Calculated properties

tetragonal MnCoPt₂ (P4/mmm) by r2SCAN meta-GGA => C11 262 GPa, C12 151 GPa, C13 155 GPa, C33 282 GPa, C44 114 GPa, C66 136 GPa